Simulation summary

Compound & Case & Method & Remark & Result \\
\hline
0.25 ML O(hcp)/Ru(0001)-(2×2) & C atom (bonded to 2 H and 2 C; one of 2 alike) of intact adsorbed BuNH2, surface coverage 0.99 nm⁻² & r²SCAN ΔSCF on r²SCAN+rVV10 geometries & not checked against measurements; the hole is probably overscreened in this small cell & core-level C 1s binding-energy shift (relative to C bonded to 2 H and 2 C in gaseous BuNH2, a mean over 2 such atoms, after adding the adsorbate-free surface's work function) -0.41 eV; final-state (screening) part of the C 1s shift (relative to C bonded to 2 H and 2 C in gaseous BuNH2, a mean over 2 such atoms, after adding the adsorbate-free surface's work function) -1.44 eV \\
m-hafnium(IV) oxide & complex formed by a W atom occupying a Hf lattice site and a Hf-site vacancy, spin magnetic moments of 2 and 1 μB in charge states +2 and +1, respectively & HSE06 + one-dimensional multiphonon theory & the same atoms are lower as another defect; the pair isn't bound at some charges; the host also self-traps holes; from an extrapolated curve; such values missed their lab check badly, and real capture can be far faster & direct multiphonon capture cross-section at 300 K (hole capture at charge +1) 2.2e-18 cm²; direct multiphonon capture cross-section at 150 K (hole capture at charge +1) 1.7e-19 cm²; direct multiphonon capture cross-section at 450 K (hole capture at charge +1) 7.2e-18 cm²; direct multiphonon capture coefficient at 300 K (hole capture at charge +1) 1.4e-11 cm³/s; activation energy of the capture cross-section near 300 K (hole capture at charge +1) 0.08 eV \\